Formula  Space group  System  Functional  Remark  Result  observed
AlAuTiZn  Pmmm  -  HSE  -  density of states within about 0.2 eV of the Fermi level 0.422 states/eV per atom; mean Fermi velocity 5.688 10⁵ m/s  -
anti-ThCr2Si2-type BiLa2O2  -  (001)-plane biaxial strain: -1.6%  revTPSS  -  density of states within about 0.2 eV of the Fermi level 0.149 states/eV per atom  -
NiS2  Pnnm  lattice parameters set to NiSe2 values  r²SCAN  -  density of states within about 0.2 eV of the Fermi level 0.895 states/eV per atom  -
VRu3  Pm-3m  -  DFT-LDA  -  density of states within about 0.2 eV of the Fermi level 1.110 states/eV per atom; mean Fermi velocity 4.487 10⁵ m/s  -
As2GaTi6  P-62m  -  DFT-LDA  -  density of states within about 0.2 eV of the Fermi level 0.408 states/eV per atom  -
LaLiMgPd2  I-4m2  +1.6% strain along [100], no Poisson relaxation  r2SCAN+SOC  -  density of states within about 0.2 eV of the Fermi level 0.464 states/eV per atom; energy relative to the unstrained cell 1.535 meV/atom; uniaxial stress, positive in tension 1.480 GPa  -
AlBi2Ga2P  I-4m2  -  GGA-PBEsol  -  density of states within about 0.2 eV of the Fermi level 0.062 states/eV per atom  -
CNTi3V  Imm2  -  MS-PBEl  -  density of states within about 0.2 eV of the Fermi level 0.524 states/eV per atom  -
GeSi8C  R3m  -  rVV10  -  density of states within about 0.2 eV of the Fermi level 0.049 states/eV per atom  -
Zr2Se3Te  P3m1  -  HSEsol  -  density of states within about 0.2 eV of the Fermi level 0.101 states/eV per atom  -
LiO8  C2  -2.4% biaxial strain in the (001) plane  MS2  -  density of states within about 0.2 eV of the Fermi level 0.248 states/eV per atom  -
L12 MnPt3  Pm-3m  (110)-plane biaxial strain: +0.8%  r²SCAN  -  density of states within about 0.2 eV of the Fermi level 0.716 states/eV per atom; mean Fermi velocity 4.724 10⁵ m/s; spin polarisation near the Fermi level 20.35 %; largest spin moment on one atom 4.143 μB; energy relative to the unstrained cell 2.351 meV/atom; mean in-plane stress, positive in tension 3.072 GPa  unstrained MnPt3 (Pm-3m): ordered moment = 3.6 μB (for Mn)
NbPt3Ta  Cmcm  -  r2SCAN-L  doubtful  density of states within about 0.2 eV of the Fermi level 0.644 states/eV per atom  -
CNb2Sb MAX phase  P63/mmc  -  r²SCAN  -  density of states within about 0.2 eV of the Fermi level 0.517 states/eV per atom  -
3R-NbS2  -  -  r2SCAN+D3(BJ)  -  density of states within about 0.2 eV of the Fermi level 0.924 states/eV per atom; mean Fermi velocity 2.185 10⁵ m/s  -
MgRu4Zr  F-43m  (001)-plane biaxial strain: +3%  r²SCAN  -  density of states within about 0.2 eV of the Fermi level 1.042 states/eV per atom; energy relative to the unstrained cell 11.96 meV/atom; mean in-plane stress, positive in tension 4.248 GPa  -
AuZnZr2  P4mm  -  AM05  -  density of states within about 0.2 eV of the Fermi level 0.402 states/eV per atom; mean Fermi velocity 4.857 10⁵ m/s  -
ZrTe2  R-3m  -  LDA+SOC  -  density of states within about 0.2 eV of the Fermi level 0.338 states/eV per atom  -
BiCdCs  P4/nmm  +1.8% shear, axes [100] and [001]  HSE  -  density of states within about 0.2 eV of the Fermi level 0.066 states/eV per atom; energy relative to the unstrained cell 0.220 meV/atom; shear stress 0.104 GPa  -
AuNaSnZn2  I4mm  lattice parameters set to SrAuZn2Sn values  HSE  -  density of states within about 0.2 eV of the Fermi level 0.338 states/eV per atom  -
GaLa2Ni  P4/mmm  -  r²SCAN  -  density of states within about 0.2 eV of the Fermi level 0.733 states/eV per atom; mean Fermi velocity 3.894 10⁵ m/s; Drude plasma energy (mean over directions) 3.932 eV; Drude plasma energy (in the basal plane) 3.988 eV; resistivity times mean free path, ρλ (mean over directions) 14.64 10⁻¹⁶ Ω m²; resistivity times mean free path, ρλ (in the basal plane) 13.90 10⁻¹⁶ Ω m²  -
Nb7V  I4/mmm  -  GGA-PBEsol  -  density of states within about 0.2 eV of the Fermi level 1.540 states/eV per atom; shear modulus (Hill average) 29.66 GPa; Young's modulus (Hill average) 84.40 GPa; elastic constant C11 218.1 GPa; elastic constant C12 189.2 GPa; elastic constant C13 139.3 GPa  -
TiW2N3  Cm  -  HSE  -  density of states within about 0.2 eV of the Fermi level 0.268 states/eV per atom  -
Cu2Ru  Immm  -  GGA-PBEsol  -  density of states within about 0.2 eV of the Fermi level 1.035 states/eV per atom; mean Fermi velocity 3.653 10⁵ m/s; shear modulus (Hill average) 65.59 GPa; Young's modulus (Hill average) 178.6 GPa; Drude plasma energy (mean over directions) 6.351 eV; resistivity times mean free path, ρλ (mean over directions) 5.785 10⁻¹⁶ Ω m²  -
Te2Zr3  I4/mmm  -  rVV10  -  density of states within about 0.2 eV of the Fermi level 0.632 states/eV per atom; shear modulus (Hill average) 32.01 GPa; Young's modulus (Hill average) 78.88 GPa; elastic constant C11 128.5 GPa; elastic constant C12 67.77 GPa; elastic constant C13 18.49 GPa  -
MgSrZn2  R3m  -  GGA-PBEsol  -  density of states within about 0.2 eV of the Fermi level 0.548 states/eV per atom; mean Fermi velocity 5.930 10⁵ m/s; shear modulus (Hill average) 20.05 GPa; Young's modulus (Hill average) 50.58 GPa; elastic constant C11 86.08 GPa; elastic constant C12 23.57 GPa  -
β-AlNi  -  -  LAK  -  density of states within about 0.2 eV of the Fermi level 0.435 states/eV per atom; mean Fermi velocity 6.685 10⁵ m/s  -
HfNb2  Cmmm  on the lattice of TaNb2  DFT-LDA  -  density of states within about 0.2 eV of the Fermi level 1.403 states/eV per atom  -
In2Pd3  I4/mmm  lattice parameters set to Pd3Al2 values  GGA-PBEsol  -  density of states within about 0.2 eV of the Fermi level 0.312 states/eV per atom  -
GaS5SbSn2  R3m  -  vdW-DF-cx  -  density of states within about 0.2 eV of the Fermi level 0.201 states/eV per atom  -
Au4Ta  I4/m  -  r²SCAN  -  density of states within about 0.2 eV of the Fermi level 0.651 states/eV per atom  -
HfPt2  I4/mmm  -  GGA-PBEsol  -  density of states within about 0.2 eV of the Fermi level 0.580 states/eV per atom; mean Fermi velocity 4.131 10⁵ m/s; shear modulus (Hill average) 45.52 GPa; Young's modulus (Hill average) 127.6 GPa; elastic constant C11 240.3 GPa; elastic constant C12 231.5 GPa  -